thermal ALD of Ru on Ru(10-15) from Ru(C6H6)(chd), then O3, then H2 (doses: 10 Pa for 2 s then 100 Pa for 10 s then 100 Pa for 10 s, with 5 s purges, chd: 1,3-cyclohexadiene) was studied in a mean-field microkinetic model on RPBE//rev-vdW-DF2 (worse than guessing on published processes) (remark: this model missed its lab check; every site acts as a step edge in the model; the precursor already loosens a ligand as it lands; the model has no sink for the precursor's carbon, so any that stays limits growth; etching; that may be false, as this functional puts deposition too far uphill; etching may be this functional's error), where its net Ru growth per cycle (300 °C) equals -150 atoms/nm². Within a mean-field microkinetic model on optB88-vdW//rev-vdW-DF2 (worse than guessing on published processes), thermal ALD of RuSi on Ru/Si-terminated CsCl-type RuSi(110) from Ru(Me-amd)2(CO)2, then SiH3Cl (doses: 10 Pa for 2 s then 100 Pa for 10 s, with 5 s purges, Me-amd: N,N'-dimethylacetamidinate) (remark: this model missed its lab check; growth from the precursor alone may be false; the model has no sink for the precursor's carbon, so any that stays limits growth; saturation is unsure, as dense layers rebuild the surface; no growth of RuSi, with solid C favoured; that may be false, as this functional puts deposition too far uphill) is found to have a net Ru growth per cycle (100 °C) of 0.00 atoms/nm², a net Si growth per cycle (100 °C) of 0.00 atoms/nm², a net Ru growth per cycle (200 °C) of 0.00 atoms/nm² and a net Si growth per cycle (200 °C) of 0.00 atoms/nm².